Calculated properties

[DFT (PBEsol)] Sn2GeSiO8 in Pm, No. 6, +3% biaxial strain in the (001) plane, other dimensions held: average nearest-neighbor distance = 1.930 Å, shortest Si–X distance (X in the first shell) = 1.781 Å, first-shell Si bond distance (max.) = 1.959 Å
[r2SCAN meta-GGA] PbSnSTe in P4/mmm, No. 123, at 1 GPa: cell volume per atom = 30 Å^3/atom